Within DFT (PBEsol), a rhenium-for-bismuth substitution (ReBi) in Bi4Si3O12 (#220) (site fraction 1/8) is found to have a net magnetic moment of the simulation cell (spin only) of 2 Bohr magnetons.